{"compound": "BiLiO₆Ti₂", "space_group": "R3, No. 146", "method": "PBEsol", "lattice constant a [Å]": 5.364, "lattice constant c [Å]": 13.60, "density [g/cm³]": 5.993, "mean distance to the nearest neighbour [Å]": 1.940, "shortest distance from O to its first shell of neighbours [Å]": 1.857, "longest distance from O to its first shell of neighbours [Å]": 2.380}